{"formula": "Cu(111) with Al in a quarter of its top layer", "xc": "r2SCAN+rVV10", "remark": "the added element's arrangement is assumed", "d-band centroid of outermost-layer Cu measured from the Fermi level [eV]": -2.85}